DFT results

Hg5W18O54 in Cm | HSE06 | bandgap calculated with spin–orbit coupling (SOC): 0.68 eV | theoretical density: 7.85 g/cm3 | E_hull (compound itself excluded from the hull): 39 meV per atom
SrO2 (strontium peroxide) in Immm, No. 71 | HSE06 | bandgap calculated with spin–orbit coupling (SOC): 4.25 eV
Hg1 O18 W6 in Pmc21, No. 26 | HSE06 | bandgap calculated with spin–orbit coupling (SOC): 0.66 eV | theoretical density: 7.27 g/cm3 | E_hull (compound itself excluded from the hull): 28 meV per atom
ordered Hf0.875Zr0.125O2 in P1, No. 1 | PBE0 | bandgap calculated with spin–orbit coupling (SOC): 6.67 eV | theoretical density: 9.90 g/cm3 | E_hull (compound itself excluded from the hull): 23 meV per atom